First-principles data

Formula & Theory & Length of the breaking Ti-O bond in the transition state [Å] & abs(ν_imag) at the TS, rigid slab [cm^-1] & Transition-state net Bader charge of the adsorbate [e] & Zero-point energy contribution to the forward activation barrier [eV] \\
\hline
reaction Ti(CH3CH(CH3)O)2(NH2)* → Ti(CH3CH(CH3)O)(NH2)* + CH3CH(CH3)O* on N/Ti-terminated TiN(100) & rev-vdW-DF2 & 3.18 & 81 & -0.62 & -0.04 \\